Formula & Space group & Case & Method & Remark & Result \\
\hline
monoclinic PtPd$_2$NiSi$_4$ & #6 & (001) in-plane biaxial strain of +1.5% & PBEsol & - & longest Ni bond length in the first coordination shell 2.507 Å; strain along the (001) plane normal -1.444 % \\
Ni4ZnO5 & Immm & +3% biaxial strain in the (001) plane & PBE & - & longest Ni bond length in the first coordination shell 2.183 Å; strain along the (001) plane normal -2.978 % \\
Ru3Ni & Pmmm & -1% biaxial strain in the (001) plane & PBEsol & - & longest Ni bond length in the first coordination shell 2.615 Å; strain along the (001) plane normal 0.688 % \\
monoclinic RuPd$_2$NiSi$_4$ & #6 & uniaxially strained by +1.2% along [100] & PBEsol & - & longest Ni bond length in the first coordination shell 2.431 Å; ⟨ε$_⊥$⟩ -0.478 % \\
Ni2GeSi & Pmc21 & - & LDA & - & longest Ni bond length in the first coordination shell 2.704 Å \\
orthorhombic CoNiGeSi & #25 & (010) in-plane biaxial strain of +2.4% & PBEsol & - & longest Ni bond length in the first coordination shell 2.447 Å; strain along the (010) plane normal -3.609 % \\
monoclinic Ni$_3$Cu$_5$ & #10 & (010) in-plane biaxial strain of -0.75% & PBE & - & longest Ni bond length in the first coordination shell 2.548 Å; strain along the (010) plane normal 0.741 % \\
Ni4B3 & Pnma & -2% biaxial strain in the (001) plane & r2SCAN & - & longest Ni bond length in the first coordination shell 2.635 Å; strain along the (001) plane normal 2.021 % \\
orthorhombic YNiC$_2$ & #38 & - & r2SCAN & - & longest Ni bond length in the first coordination shell 1.979 Å \\
monoclinic Fe$_5$CoNi$_4$ & #10 & (001) in-plane biaxial strain of -0.5% & PBEsol & - & longest Ni bond length in the first coordination shell 2.488 Å; strain along the (001) plane normal 0.270 % \\
MnCoNi2 & Pmmm & -0.8% uniaxial strain along [100] & PBEsol & - & longest Ni bond length in the first coordination shell 2.522 Å; ⟨ε$_⊥$⟩ 0.194 % \\
CoNiSi2 & Pmc21 & -2.4% biaxial strain in the (001) plane & PBEsol & - & longest Ni bond length in the first coordination shell 2.740 Å; strain along the (001) plane normal 2.401 % \\
monoclinic La$_4$PdNiO$_8$ & #12 & at a pressure of 3 GPa & PBE & not the ground state & longest Ni bond length in the first coordination shell 2.184 Å; volume change -4.010 % \\
orthorhombic PdNiGeSi & #26 & - & PBE & - & longest Ni bond length in the first coordination shell 2.469 Å \\
monoclinic Ru$_2$PtNi & #10 & at a pressure of 12 GPa & PBE & - & longest Ni bond length in the first coordination shell 2.657 Å; volume change -4.003 % \\
Ni3B & Pnma & at 12 GPa & r2SCAN & - & longest Ni bond length in the first coordination shell 2.005 Å; volume change -4.260 % \\
monoclinic CaHfNi$_4$Si$_4$ & #12 & uniaxially strained by -1% along [100] & PBEsol & - & longest Ni bond length in the first coordination shell 2.320 Å; ⟨ε$_⊥$⟩ 0.384 % \\
orthorhombic Ag$_3$Cu$_2$NiSn$_2$ & #25 & - & PBEsol & - & longest Ni bond length in the first coordination shell 2.917 Å \\
PtNiSi2 & Pmc21 & -1.5% uniaxial strain along [001] & PBE & - & longest Ni bond length in the first coordination shell 2.836 Å; ⟨ε$_⊥$⟩ 0.472 % \\
monoclinic Ni$_2$Cu$_3$ & #12 & (100) in-plane biaxial strain of +1.5% & PBEsol & - & longest Ni bond length in the first coordination shell 2.556 Å; strain along the (100) plane normal -1.322 % \\
orthorhombic MnNiF$_4$ & #65 & (001) in-plane biaxial strain of -1% & PBEsol & - & longest Ni bond length in the first coordination shell 2.035 Å; strain along the (001) plane normal 0.986 % \\
FeNiB & Fmmm & - & PBEsol & - & longest Ni bond length in the first coordination shell 2.111 Å \\
monoclinic Ni$_4$SiGe$_3$ & #11 & (010) in-plane biaxial strain of +0.8% & LDA & - & longest Ni bond length in the first coordination shell 2.789 Å; strain along the (010) plane normal -1.101 % \\
RuNiAl2 & Cmmm & +2% uniaxial strain along [100] & PBEsol & - & longest Ni bond length in the first coordination shell 3.005 Å; ⟨ε$_⊥$⟩ -0.539 % \\